Calculated properties

| formula | case | method | remark | adsorption energy E_ads (negative = exothermic) [eV] |
|---|---|---|---|---|
| GeH4/Si0.5Ge0.5(100)-p(2×2), bare surface, buckled dimers | undissociated, 0.82 molecules/nm² | ωB97M-V//r2SCAN+rVV10 | the same calculation in r2SCAN+rVV10 missed its lab check; one random arrangement of the alloy | -0.56 |